DFT results

gas-phase reaction Ru(dmbd)(CO)3 → Ru(dmbd)(CO)2 + CO, dmbd: 2,3-dimethylbutadiene / a collision-limit estimate on PBE0-D3(BJ) (remark: not checked against measurements) / log10 of an upper bound on the high-pressure rate constant in s⁻¹ (200 °C): -1.4 / log10 of an upper bound on the high-pressure rate constant in s⁻¹ (300 °C): 2.1 / log10 of an upper bound on the high-pressure rate constant in s⁻¹ (400 °C): 4.5
gas-phase reaction TaCl2(NH2)3 → TaCl(NH2)3 + Cl / a collision-limit estimate on r2SCAN-D4//PBE0-D3(BJ) (remark: not checked against measurements) / log10 of an upper bound on the high-pressure rate constant in s⁻¹ (200 °C): -28.8 / log10 of an upper bound on the high-pressure rate constant in s⁻¹ (300 °C): -20.7 / log10 of an upper bound on the high-pressure rate constant in s⁻¹ (400 °C): -15.0
the gas-phase reaction CuCp(NCMe) → CuCp + MeCN, NCMe: acetonitrile / a collision-limit estimate on CCSD(T)//PBE0-D3(BJ) (remark: not checked against measurements) / log10 of an upper bound on the high-pressure rate constant in s⁻¹ (200 °C): -0.2 / log10 of an upper bound on the high-pressure rate constant in s⁻¹ (300 °C): 2.9 / log10 of an upper bound on the high-pressure rate constant in s⁻¹ (400 °C): 5.1
gas-phase reaction PdCp(allyl) → PdCp + allyl / a collision-limit estimate on CCSD(T)//PBE0-D3(BJ) (remark: not checked against measurements; a structure keeps a stray imaginary mode; the program warned about an electronic state) / log10 of an upper bound on the high-pressure rate constant in s⁻¹ (200 °C): -16.4 / log10 of an upper bound on the high-pressure rate constant in s⁻¹ (300 °C): -10.0 / log10 of an upper bound on the high-pressure rate constant in s⁻¹ (400 °C): -5.5